DD-r2SCANH gives a neutral Rb-on-La antisite in Rb2LaBiSe4 (P2/m) (32-atom cell) a theoretical E_gap (HOMO-LUMO) of 0.000 eV and a maximum site-projected spin moment of 0.169 μ_B.